[r²SCAN] tetragonal ScAuIn2 [I4/mmm]: lightness (L*) = 85, CIELAB red-green coordinate a* = 0.00, b* (CIELAB color) = 7, chroma C* = 7
[r²SCAN] tetragonal Mg3NbPd12 [P4/mmm]: lightness (L*) = 83, CIELAB red-green coordinate a* = -1, b* (CIELAB color) = 5, chroma C* = 5
[HSE] monoclinic Zr(C2O4)(OH)2 [C2/c]: calculated min. direct gap = 5.30 eV, calculated energy gap including spin-orbit interaction = 5.07 eV
[r2SCAN+U] monoclinic CaMoSiO5 [C2/c]: elastic constant C11 = 194 GPa, elastic constant C12 = 79.4 GPa, elastic constant C13 = 62.6 GPa, elastic constant C22 = 296 GPa, elastic constant C23 = 99.0 GPa, elastic constant C33 = 210 GPa
[r2SCAN+rVV10] monoclinic CsRbCuP [P2_1/m]: occupation n_5p per Cs atom = 5.9, centroid of the occupied Cs 5p PDOS (E_VBM = 0) = -10.18 eV, occupation n_4p per Rb atom = 6.0, centroid of the occupied Rb 4p PDOS (E_VBM = 0) = -12.55 eV, occupation n_3d per Cu atom = 9.8, centroid of the occupied Cu 3d PDOS (E_VBM = 0) = -2.28 eV
[r2SCAN shifted to the HSE06 gap with spin–orbit coupling] orthorhombic Pb4SeBr6 [Imm2]: static index of refraction (electronic only) = 2.58, electronic dielectric constant = 6.64, refractive index at a wavelength of 589 nm = 2.89, birefringence in the long-wavelength limit = 0.091, Δn at 589 nm = 0.094, direct absorption edge (α = 1 μm⁻¹) = 2.31 eV
[HSE] monoclinic Na2ThTe3 [C2/m]: calculated min. direct gap = 2.28 eV, calculated energy gap including spin-orbit interaction = 2.04 eV, calculated min. direct gap (incl. SOC) = 2.17 eV
[r²SCAN] orthorhombic LaPdGa2 [Cmmm]: DOS(E_F) = 0.53 per eV per atom
[r²SCAN] Ag2Ga4Al3 [P-1]: ε_2^inter(0.5 eV) = 157, ε_2^inter(0.75 eV) = 118, ε_2^inter(1 eV) = 84, ε_2^inter(1.25 eV) = 63, ε_2^inter(1.5 eV) = 46, ε_2^inter(2 eV) = 32
[r²SCAN] tetragonal Pt2CuGa [P4/mmm]: V/N = 14 Å³/atom
[r²SCAN] monoclinic Y4SiPS2 [P2/m]: R(450 nm) = 29 %, R(550 nm) = 30 %, R(633 nm) = 32 %, R(650 nm) = 32 %
[r²SCAN] tetragonal Zr2FeRh [P4/mmm]: calculated VBM–CBM gap = 0.0 eV